Calculated properties

With HSE06 on r²SCAN geometries, we obtain for an O atom (bonded to 1 In, 1 Ga and 1 Zn; 3.59 Å from the defect) at interstitial H (charge +1; as a hydroxyl; nearest metals Zn at 2.4 Å, Zn at 2.4 Å, Ga at 2.7 Å, In at 2.9 Å and Zn at 3.4 Å) in low-density amorphous structure of InGaZnO$_4$ at 4.75 grams per cubic centimetre (remark: such values missed their lab check; a learned potential made the glass) a ¹⁷O C_Q of 4.55 MHz.